Calculated properties

Q: What does LDA give for CdSeTeZn (Pmm2, no. 25) (-1% isotropic strain within the (001) plane)?
A: The longest distance from Se to its first shell of neighbours is 2.600 Å and the strain normal to the (001) plane is 1.280 %.